Simulation summary

Formula & Space group & System & Theory & Remark & Result \\
\hline
chlorinated m-HfO$_{2}$($\bar{1}$11) with 9.2 Cl/nm² & - & reaction Hf(hfac)2* + Cl* + Hhfac(g) → Hf(hfac)3* + HCl(g) at a top Hf atom (originally bonded to 4 O and 3 Cl), 1.31 nm² surface cell & ωB97M-V//r2SCAN+rVV10 & not checked against measurements; a state may be metastable; crowded by its periodic images; includes the strain of a crowded layer; may include a rearrangement of the surface & reaction energy for uptake of the ligand -0.14 eV \\
amorphous Si3N4 with 4.3 NH2 and 4.3 NH per nm² & - & pyridine adsorbed, 1.16 nm² cell & optB88-vdW//r2SCAN+rVV10 & not checked against measurements; one patch of a glass that a learned potential made; the slab has a lower form & adsorption energy for molecular (undissociated) adsorption, negative if favourable -0.75 eV \\
InGaZnO$_{4}$ (amorphous, quench rate = 270 K/ps) & - & Zn atom (bonded to 4 O at 1.91 to 2.09 Å), sample 5, generated by quenching, no defect introduced & HSE06 on r2SCAN geometries & such values missed their lab check; a learned potential made the glass & ⁶⁷Zn NQCC (C_Q) 25.0 MHz \\
substitutional I impurity at a lattice site 1.8 Å beneath the (100) surface of Cu & - & - & rev-vdW-DF2 & metastable, as the impurity lies over 1 eV lower away from the site & perpendicular height of iodine measured from the outermost atoms of the clean surface -1.51 Å; off-center displacement of I 0.24 Å; shortest d(I–Cu) 2.63 Å; partial charge on I from Bader analysis -0.10 e; maximum relaxation distance of any host atom 0.35 Å \\
the gas-phase dissociative ionization e⁻ + Hf(vinyl)4 → Hf(vinyl)3⁺ + C2H3 + 2 e⁻ & - & - & ωB97M-V//ωB97X-D3(BJ) & not checked against measurements & thermodynamic energy threshold E$_{thr}$ at 0 K 9.34 eV \\
H-adsorbed Mo(110) (θ = 14.3 H/nm², initially adsorbate-free surface) & - & reaction H(g) → H(surface), 0.84 nm² surface cell & r2SCAN+rVV10 & this method missed its lab check & average reaction energy from zero to this coverage -3.15 eV \\
reaction Cu(dmap)2* → Cu(CH3N(CH3)CH2C(CH3)O)(dmap)* + H* on Al-terminated θ-CuAl2(001) precovered with 1.1 dmap per nm² & - & 1.83 nm² cell, dmap: 1-dimethylamino-2-propoxide & harmonic transition-state theory on optB88-vdW//rev-vdW-DF2 & the same calculation in rev-vdW-DF2 missed its lab check on clean surfaces' barriers; the surface itself rearranges; may be too fast, as any rise to the separated fragments isn't counted & log10 of the forward rate constant in s⁻¹ at 200 °C -0.5; log10 of the forward rate constant in s⁻¹ at 300 °C 2.0; log10 of the forward rate constant in s⁻¹ at 400 °C 3.7; log10(reaction probability per collision from the gas) at 300 °C, site blocking by the layer ignored 0.0 \\
amorphous mixed oxide of indium, gallium and zinc in the atomic proportions 4:2:3 & - & In atom (bonded to 4 O and 1 H; to 6 O without the defect; 2.16 Å from the defect) at an O vacancy holding two H (charge +2; as one H on metal and a hydroxyl; the missing O was bonded to 4 In; nearest metals In at 2.1 Å, In at 2.3 Å, In at 2.6 Å, In at 2.6 Å and In at 3.3 Å) & r2SCAN meta-GGA & not checked against measurements; a learned potential made the glass; without the cell's charged background, about 0.2 eV higher per unit of positive charge; with the core hole its sign may differ & initial-state In 1s core-level shift (CLS) from the mean In binding energy in the defect-free film 0.05 eV; initial-state In 1s core-level binding energy shift relative to the same atom in the defect-free structure 0.80 eV \\
bare α-Al2O3(0001) & - & recoil ejection of Al from the surface, outward normal impulse on an outermost aluminum atom bound to the surface via 3 oxygen neighbors, recoil energy 16.96 eV, one trajectory in a 1.37 nm² simulation cell at 0 K & r2SCAN molecular dynamics & - & ΔE$_{pot}$ at 4.94 fs 1.18 eV; ΔE$_{pot}$ at 10.31 fs 4.85 eV; ΔE$_{pot}$ at 15.52 fs 7.59 eV; ΔE$_{pot}$ at 23.02 fs 10.07 eV; ΔE$_{pot}$ at 31.72 fs 11.93 eV; ΔE$_{pot}$ at 40.14 fs 13.03 eV \\
clean C54-TiSi$_{2}$(001) & - & reaction Mo(NtBu)2(NMe2)2 → Mo(NtBu)(NMe2)2* + NtBu* (Mo(NtBu)2(NMe2)2 = bis(tert-butylimido)bis(dimethylamido)molybdenum), cell footprint 1.57 nm², gas pressure set to 10 Pa & transition-state theory on optB88-vdW//r2SCAN+rVV10 & r2SCAN+rVV10 missed its lab check on sticking probabilities; a lower path may exist; includes a rearrangement of the surface; other bonds change too; the adsorbed molecule has a nearly broken bond; the slab has a lower form; with estimated vibrations & log10 of the net rate per site in s⁻¹ at 150 °C, ignoring competing reactions 4.2; log10 of the net rate per site in s⁻¹ at 250 °C, ignoring competing reactions 4.1; log10 of the net rate per site in s⁻¹ at 350 °C, ignoring competing reactions 4.1; log10 of the net rate per site in s⁻¹ at 450 °C, ignoring competing reactions 4.0 \\
a parallel bilayer of MoSe2 on WSe2 midway between AbA BcB and AbA CaC stacking & - & sites lettered from the bottom, anions in capitals, strained to a common lattice, in an applied vertical field D/ε0, positive upward, atoms held fixed & DFT-LDA & not checked against measurements & energy difference ΔE with respect to the AbA BcB stacking order at -2 V/nm 21.05 meV per unit cell; energy difference ΔE with respect to the AbA BcB stacking order at -1 V/nm 20.70 meV per unit cell; energy difference ΔE with respect to the AbA BcB stacking order at -0.4 V/nm 20.48 meV per unit cell; energy difference ΔE with respect to the AbA BcB stacking order at 0 V/nm 20.34 meV per unit cell; energy difference ΔE with respect to the AbA BcB stacking order at 0.4 V/nm 20.18 meV per unit cell; energy difference ΔE with respect to the AbA BcB stacking order at 1 V/nm 19.95 meV per unit cell \\
polar orthorhombic (Pca21) Hf0.5Zr0.5O2 with Sr on 3.12% of the cation sites and compensating vacancies on 1.56% of the O sites & - & (111) film at -3% biaxial strain, one quasi-random Zr16Hf15SrO63 cell, single domain, axis 1 the long one and 3 along the polarization as counted from fluorite & DFT-LDA & not checked against measurements & stiffness coefficient C44 89 GPa; stiffness coefficient C55 97 GPa; stiffness coefficient C66 128 GPa \\
bare silicon (001) wafer surface, 2×1 reconstructed & - & reaction GeH4(g) → GeH3* + H* (dissociative adsorption; GeH3 goes to the C atom and H to the Si atom) at the two atoms of one dimer (bare Si and bare C), 2.36 nm² surface cell & RPBE//r2SCAN+rVV10 & r2SCAN+rVV10 missed its lab check on barriers & surface reaction barrier from the adsorbed reactant, E$_{act}$ 0.35 eV; transition state energy with respect to the isolated reactants 0.40 eV; E$_{a}$,rev 1.75 eV; effective energy barrier (largest climb from any state to any later state on the path) 0.40 eV \\
solid MgF$_{2}$ & P42/mnm & etch reaction MgF2(s) + 2 Hhfac(g) → Mg(hfac)2(g) + 2 HF(g) & RPBE//r2SCAN+rVV10 & only r2SCAN+rVV10 has a lab check's verdict & ΔE$_{overall}$ per atom removed 1.55 eV \\
amorphous mixed oxide of indium, gallium and zinc in the atomic proportions 1:3:2 & - & Zn atom (bonded to 4 O; 3.42 Å from the defect) at interstitial H (charge -1; as H on metal; nearest metals Zn at 1.8 Å, In at 1.9 Å, Ga at 2.7 Å, In at 3.2 Å and Ga at 3.2 Å) & HSE06 on r2SCAN geometries & such values missed their lab check; a learned potential made the glass; usually not the lowest form at this charge & ⁶⁷Zn NQCC (C_Q) -23.9 MHz \\
the gas-phase dissociative ionization e⁻ + Rh(OH)3 → Rh(OH)2 + OH⁺ + 2 e⁻ & - & - & CCSD(T)//ωB97X-D3(BJ) & not checked against measurements; a large triples correction & thermodynamic energy threshold E$_{thr}$ at 0 K 15.82 eV \\
ZnCl* dissociation to Zn* and Cl* on the W(110) surface & - & - & r2SCAN+rVV10//rev-vdW-DF2 & the same calculation in rev-vdW-DF2 missed its lab check; the saddle is mainly another motion than the bond's breaking & energy barrier for the surface reaction from the adsorbed initial state 0.02 eV \\
CsCl-type IrAl with a Σ19 (116)[1$\bar{1}$0] symmetric tilt grain boundary & - & - & GGA-PBEsol & not checked against measurements & interfacial energy of the grain boundary 1.267 J m-2 \\
SiMe3F adsorbed on α-quartz SiO2(0001) with 9.7 geminal silanols per nm² & - & not dissociated, surface concentration 0.70E14 cm-2 & RPBE-D3//r2SCAN+rVV10 & the same calculation in r2SCAN+rVV10 missed its lab check & E$_{slab}$+ads − E$_{slab}$ − E$_{ads}$,free -0.37 eV \\
short-circuited Au(111)/wurtzite ZnO(0001)/Au(111) capacitor & - & film: 8 cation layers, single domain, electrodes: FCC Au strained to film, interfaces: abrupt, layer numbering: ascending in the direction of P & r2SCAN+rVV10 & not checked against measurements; an electrode reconstructed & cation–anion polar displacement along the film normal in cation plane 1 0.58 Å; cation–anion polar displacement along the film normal in cation plane 2 0.60 Å; cation–anion polar displacement along the film normal in cation plane 3 0.61 Å; cation–anion polar displacement along the film normal in cation plane 4 0.61 Å; cation–anion polar displacement along the film normal in cation plane 5 0.61 Å; cation–anion polar displacement along the film normal in cation plane 6 0.61 Å \\
Ir & Fm-3m & free-standing 1.22 nm diameter [111] nanowire, 55 atoms per repeat & PBEsol on rescaled r2SCAN geometries & - & electronic density of states at the Fermi energy, N(E$_{F}$) 1.19 states/(eV atom) \\
TiN(100) (clean surface) & - & reaction MoOCl4 → MoOCl3* + Cl* at a full inhibitor layer of ethanol (bound by EtOH → C2H5O* + ½ H2; 6.7 per nm²), cell footprint 1.78 nm², gas pressure set to 10 Pa & transition-state theory on r2SCAN+rVV10 & not checked against measurements; a product has no bond to the surface, and might desorb; each molecule is taken to wait as the bound ion; with estimated vibrations & log10 k$_{r}$ (reverse reaction, k$_{r}$ in s⁻¹) at 400 °C 8.3 \\
H$_{2}$O + Ti(NH$_{2}$)$_{3}$(NHTi(NH$_{2}$)$_{3}$) → Ti(NH$_{2}$)$_{4}$ + Ti(OH)(NH$_{2}$)$_{3}$ (in water) & - & un-ionized molecules at 1 M in pure water, without explicit solvation & PBE0-D3(BJ)/SMD//B3LYP-D4 & checked against only a few measurements & reaction Gibbs energy Δ$_{r}$G at 25 °C -85.6 kJ/mol \\
•Si≡O3 defect near the interface of SiO$_{2}$ on Si-strained Si$_{0.5}$Ge$_{0.5}$(001) & - & 3.2 Å from interface 2 on the amorphous SiO$_{2}$ side & HSE06 hybrid DFT & one site in one model; this method missed its lab check & effective correlation energy U_eff at charge state 0 1.40 eV \\
gaseous SeO & - & name: selenium monoxide & PBE0-D3(BJ)//ωB97X-D3(BJ) & the singlet is spin-contaminated, so the true gap is probably about twice this & relative electronic energy of the singlet (triplet = 0) 0.31 eV \\
the gas-phase reaction Hf(nPr)(NMe2)3 → HfH(NMe2)3 + propene & - & - & ωB97M(2)//PBE0-D3(BJ) & not checked against measurements & ΔH(298 K) of reaction 109.4 kJ/mol \\
short-circuited Al(111)/wurtzite Al$_{0.67}$Sc$_{0.33}$N(0001)/Al(111) capacitor & - & 8 cation planes thick, ordered alloy with zigzag chains of the rarer cation, fcc Al strained to fit the film, abrupt single-domain model, with 1/3 O added for each outermost cation at its top interface, at the top electrode & PBEsol with a finer k-mesh on r2SCAN+rVV10 geometries & the same calculation in r2SCAN+rVV10 missed its lab check; an electrode reconstructed; includes any change in the interface's bonding & switching-induced shift of the electron injection barrier (P away from minus toward the electrode) 0.95 eV \\
additional copper atom in the amorphous Al$_{2}$SiO$_{5}$ matrix & - & q = +1, mean over supercells & r2SCAN meta-GGA & not checked against measurements; a learned potential made the glass & overall barrier to travel 10 Å from the most stable position 1.40 eV \\
amorphous mixed oxide of indium, gallium and zinc in the atomic proportions 3:1:1 & - & Ga atom (bonded to 4 O at 1.84 to 1.88 Å), sample 3, generated by quenching, no defect introduced & r2SCAN with semicore states & such values missed their lab check; a learned potential made the glass & gallium-71 quadrupolar coupling C_Q -18.6 MHz \\
gas-phase reaction InCl2(NC4H8) → InCl2 + NC4H8 & - & NC4H8: pyrrolidino & r2SCAN-D4//PBE0-D3(BJ) & not checked against measurements & BDE at 298 K 194.4 kJ/mol \\
H-capped silicon (100)-(2×1) surface, one H on each atom of the dimers & - & reaction Si-H* + Hacac → Si-acac* + H2 (Hacac = acetylacetone (enol)), cell footprint 1.18 nm², gas pressure set to 10 Pa & transition-state theory on r2SCAN+rVV10 & not checked against measurements & log10 of the pre-exponential factor for product desorption in s⁻¹ at 250 °C 12.4; base-10 logarithm of the product desorption rate constant in s⁻¹ at 250 °C 12.6 \\
initially bare Ru(0001), after adsorbing 23.8 H per nm² & - & 0.76 nm² cell & rev-vdW-DF2//r2SCAN+rVV10 & r2SCAN+rVV10 missed its lab check on level shifts & E$_{vac}$ − E$_{F}$ 4.86 eV; ΔWF vs. unmodified surface -0.37 eV \\